Simulation summary

titanium disilicide [Fddd], In_Si, a shortest, b intermediate, c longest
functional: LAK + defect scattering theory
remark: not checked against measurements
direction-averaged residual resistivity per atomic percent in the dilute limit: 6.05 μΩ cm per at.%

gas-phase reaction HfCp2Cl2 + Si(OH)2(OSiH3)2 → Hf(OSi(OH)(OSiH3)2)Cp2Cl + HCl, second reactant: a molecular model of a geminal silanol; surface modeled: silica
functional: r2SCAN-D4//ωB97X-D3(BJ)
remark: not checked against measurements; the saddle lies below the separated products
ΔH‡(298 K) relative to separated reactants on the singlet surface: -14.8 kJ mol⁻¹

wurtzite GaN [P63mc], interstitial F, charge -1, atom: Ga with 4 N at 1.97 to 2.02 Å and 1 F at 1.98 Å, 2.0 Å from the defect
functional: HSE06 ΔSCF on r2SCAN geometries
remark: such values missed their lab check, which had only other elements
Ga 2p core-level shift (CLS) referenced to the ideal bulk crystal: -0.51 eV

HfAl [Cmcm], Al on Hf's site paired with one Hf vacancy
functional: PBEsol
remark: the same calculation in r2SCAN missed its lab check on diffusion in compounds; its lowest form is Al vacancy plus 2 × Al on Hf's site
effective defect formation energy in the stoichiometric compound at 300 °C: 3.75 eV

amorphous InGaZnO4, O atom (neighbours Ga at 2.04 Å (which has 5 O), In at 2.12 Å (6 O), In at 2.13 Å (5 O), In at 2.49 Å (5 O); 2.61 Å from the defect) at an O vacancy (charge +1; the missing O was bonded to 3 In and 1 Zn; nearest metals In at 2.1 Å, In at 2.3 Å, In at 2.4 Å, Zn at 2.4 Å and Zn at 3.0 Å)
functional: LAK on r2SCAN geometries
remark: a learned potential made the glass; it may ionize in a larger cell; this form is never the stable one in HSE06
integrated s spin density within the atom's PAW sphere: 0.010 electrons
np↑ − np↓ within the atomic PAW sphere: 0.037 electrons

aq. ClO⁻ oxidation of SiH(SiH3)2-SiH3 (Si-Si bond, Si cluster model), microsolvated by 3 additional H2O, etchant at 1 M, multistep oxidative route, not the lowest identified
functional: ωB97M-V/C-PCM//B3LYP-D4
remark: this method missed its lab check; the vibrations don't confirm a saddle
ΔG‡(25 °C, largest rise from reactants or any earlier minimum): 53.5 kJ mol⁻¹

gas-phase dissociation Nb(OEt)⁺ → Nb⁺ + OEt
functional: ωB97M-V//ωB97X-D3(BJ)
remark: not checked against measurements; unsure, as CCSD(T) disagrees; an atom's spin-orbit lowering may be too small; a structure keeps a stray imaginary mode
D(0 K): 4.72 eV

lanthanum aluminum germanide [I41md], structure optimized with r2SCAN
functional: LAK
areal ballistic conductance for transport normal to the (001) plane: 0.0485 ×10¹⁵ S/m²
areal ballistic conductance for transport normal to the (100) plane: 0.0587 ×10¹⁵ S/m²
areal ballistic conductance for transport normal to the (110) plane: 0.0628 ×10¹⁵ S/m²
areal ballistic conductance for transport normal to the (101) plane: 0.0586 ×10¹⁵ S/m²
areal ballistic conductance for transport normal to the (111) plane: 0.0627 ×10¹⁵ S/m²

BF3/Si(100)-(2×1) with NH2 and H on opposite ends of each dimer and every NH2 on the same side of the row, adsorbed as the whole molecule, 0.85 per square nanometre
functional: r2SCAN+rVV10
surface preparation energy (distortion to the adsorption geometry): 0.27 eV
ΔE_def of the adsorbate: 1.41 eV
interaction energy between the deformed adsorbate and the deformed surface: -3.13 eV
Ec^nl contribution to E_ads: -0.23 eV
ZPE change on adsorption: 0.02 eV
highest harmonic ν̃ of the adsorbate: 1181 cm^-1

gas-phase dissociative ionization e⁻ + InMe(OH2) → InMe + H2O⁺ + 2 e⁻
functional: B2GP-PLYP-D3(BJ)//ωB97X-D3(BJ)
remark: not checked against measurements
thermochemical threshold Eth(0 K): 12.70 eV

gas-phase dissociation InMe2(OCH2CF3)⁻ → InMe(OCH2CF3) + CH3⁻
functional: ωB97M-V//ωB97X-D3(BJ)
remark: not checked against measurements
D(0 K): 3.44 eV

hydroxylated hexagonal La2O3(0001), with 10.0 OH per nm², C atom (in C2H5S; bonded to 3 H and C) of the adsorbed product of the step OH* + EtSH → SEt* + H2O, coverage 0.83 per nm²
functional: r2SCAN on r2SCAN+rVV10 geometries
remark: one of several forms of this termination; the surface is metastable, as it has a lower form; the product may have lower forms; a little less sure, as it converged slowly
Bader charge on C in the core-hole state, including the charge of the hole: -1.07 e
Bader electrons gained by the adsorbate upon core-hole creation (overestimates the charge transfer): 0.12

clean ruthenium (0001) surface, reaction [C2H3O2]* + Ta(NMe2)5 → NMe2* + [C2H3O2]Ta(NMe2)4* (Ta(NMe2)5 = pentakis(dimethylamido)tantalum) at a full inhibitor layer of acetic acid (bound by AcOH → C2H3O2* + ½ H2; 7.6 per nm²), less one molecule per cell,, at a gas pressure of 10 Pa, in a 1.57 nm² simulation cell
functional: transition-state theory on optB88-vdW//r2SCAN+rVV10
remark: not checked against measurements; from a constrained structure, not a true saddle; the final products' energy is unknown; with estimated vibrations
log10(r_net / s⁻¹) per site at 150 °C, competing reactions neglected: -40.5
log10(r_net / s⁻¹) per site at 250 °C, competing reactions neglected: -34.1
log10(r_net / s⁻¹) per site at 350 °C, competing reactions neglected: -29.7

CH3O* → HCHO* + H* on the Si-terminated NbSi2(10-12) surface
functional: r2SCAN+rVV10//rev-vdW-DF2
remark: not checked against measurements; the surface itself rearranges
reaction energy for separately adsorbed reactants and products: 0.25 eV

COS adsorbed on the clean Co(0001) surface, adsorbed as the whole molecule, 1.19 per square nanometre
functional: r2SCAN+rVV10
remark: this method missed its lab check; at best metastable, as a reacted form is lower in r2SCAN+rVV10
energy of adsorption, negative when adsorption is favorable: -0.51 eV

α-quartz silicon dioxide, As_Si, charge 0, spin 1/2, about C2 symmetry, nucleus: Si with 4 O at 1.60 to 1.62 Å, 4.55 Å from the atom with the most spin, mean of 2 alike
functional: HSE06
remark: this charge is never the stable one; the isotropic part lacks core polarization
smallest-magnitude principal value of the ²⁹Si hyperfine tensor: 0.31 MHz
²⁹Si principal hyperfine coupling constant (intermediate in magnitude): 0.89 MHz
²⁹Si principal hyperfine coupling constant of largest magnitude: 0.93 MHz

the aqueous equilibrium [HfF2(OH)2(H2O)2] ⇌ [HfF2(OH)3(H2O)]⁻ + H⁺
functional: ωB97M-V/C-PCM//B3LYP-D4 with no outer waters and a literature proton hydration energy
remark: the same calculation in ωB97M-V/SMD missed its lab check
acid dissociation constant (pKa) at 25 °C: 5.8

single hydrogen atom on a suspended graphene membrane with one six-membered ring removed and the 6 pore-rim atoms replaced by nitrogen, at the point of landing
functional: rev-vdW-DF2 on r2SCAN+rVV10 geometries
remark: the spin state depends on the k-mesh
magnetic moment from the integrated net spin density: 0.00 μ_B

cleavage of the Si(OH)2-Si backbond by HF2⁻ in water on an edge of the H-capped Si10 cage model of Si(100), with 3 extra explicit water molecules and 1 M etchant, via an associative route
functional: LC-ωPBE-D3(BJ)/SMD//B3LYP-D4
remark: this method missed its lab check
ΔG‡(25 °C, largest rise from reactants or any earlier minimum): 59.8 kJ mol⁻¹
log₁₀(k_TST/s⁻¹) per bond (25 °C, [etchant] = 1 M): 2.3

Ta2O5 glass, one N2 molecule, passing through a ring of 5 Ta and 5 O at one periodic cell's bottleneck, centred 1.86 Å from the nearest atom of the undisturbed structure, closest contact 2.59 Å between N of the gas and O of the glass
functional: r2SCAN+rVV10
remark: not checked against measurements; a learned potential made the glass
percolation barrier for permeation through the glass, measured from the free gas: 1.29 eV
percolation barrier for diffusion through the glass, measured from the deepest site: 1.37 eV
ZPE-corrected minus uncorrected permeation barrier: 0.05 eV

amorphous In-Zn mixed oxide with a molar In-to-Zn ratio of 1:5, O atom (bonded to 2 In and 1 Zn; 3.31 Å from the defect) at an O vacancy holding one H (charge +1; as H on metal; the missing O was bonded to 3 In; nearest metals In at 2.1 Å, In at 2.2 Å, In at 2.9 Å, In at 3.5 Å and Zn at 3.6 Å)
functional: r2SCAN
remark: such values missed their lab check; a learned potential made the glass
nuclear quadrupole coupling constant C_Q of ¹⁷O: 5.23 MHz
quadrupolar asymmetry parameter ηQ: 0.29

amorphous In-Zn mixed oxide with a molar In-to-Zn ratio of 1:3, O atom (bonded to 4 Zn; 3.01 Å from the defect) at interstitial H (charge +1; as a hydroxyl; nearest metals Zn at 2.5 Å, Zn at 2.5 Å, Zn at 2.6 Å, Zn at 2.6 Å and Zn at 2.6 Å)
functional: r2SCAN
remark: not checked against measurements; a learned potential made the glass; includes a lasting rearrangement of the glass; without the cell's charged background, about 0.2 eV higher per unit of positive charge; with the core hole its sign may differ
O 1s XPS binding energy shift (initial-state approximation) referenced to the mean of all O sites in the defect-free film: -0.10 eV
initial-state ΔBE(O 1s) vs. the same atom without the defect: 0.09 eV

gas-phase reaction Bi(NiPr2)3 → Bi(NHiPr)(NiPr2)2 + propene
functional: PBE0-D3(BJ)
remark: not checked against measurements
one-step activation enthalpy at 298 K: 229.0 kJ mol⁻¹
entropy of activation at 298 K and 1 bar (one step): 2 J/(mol K)

neutral N atom interacting with a neutral Xe atom in vacuum, zero of energy at infinitely separated atoms, lowest electronic state obtained
functional: scalar-relativistic PBE0
remark: not checked against measurements
V(r = 0.5 Å): 787.8 eV
V(r = 0.6 Å): 451.4 eV
V(r = 0.7 Å): 275.2 eV
V(r = 0.8 Å): 176.3 eV
V(r = 0.9 Å): 115.6 eV
V(r = 1 Å): 73.83 eV